InTiS2 [R-3m] by r²SCAN -> bandwidth of hyperbolic dispersion 0.34 eV, average interband contribution to Im(ε) in the 800–2500 nm range 21
Cu-Co-Ga compound Cu2CoGa [P4/mmm, no. 123] by r²SCAN -> bandwidth of hyperbolic dispersion 0.00 eV, average interband contribution to Im(ε) in the 800–2500 nm range 17
Sr-Pd-Ag compound SrPd6Ag6 [Immm, no. 71] by r²SCAN -> bandwidth of hyperbolic dispersion 0.00 eV, average interband contribution to Im(ε) in the 800–2500 nm range 35
LaRhCuSn2 [P21/m] by r²SCAN -> bandwidth of hyperbolic dispersion 0.00 eV, average interband contribution to Im(ε) in the 800–2500 nm range 29